Hf$_{5}$Pt$_{2}$Cu$_{3}$In$_{3}$Sn$_{2}$ (P6$_{3}$mc) | r²SCAN+rVV10 | density: 11.99 g/cm³ | energy above competing phases: 92 meV/atom | cohesive energy: 5.37 eV/atom | states at Fermi level: 0.24 per eV per atom
CdSe (P63/mmc) | r²SCAN+rVV10 | density: 5.87 g/cm³ | energy above competing phases: 87 meV/atom | cohesive energy: 2.65 eV/atom; vs experimental value: CdSe (P63mc): density = 5.74 g/cm³ (300 K), cohesive energy = 484 kJ/mol (heats of formation)
NdHSe (P4/nmm) | r²SCAN+rVV10 | density: 6.73 g/cm³
PdHf4As2Te4 (P2/m) | r²SCAN | density: 9.36 g/cm³ | energy above competing phases: 85 meV/atom | cohesive energy: 4.96 eV/atom | states at Fermi level: 0.39 per eV per atom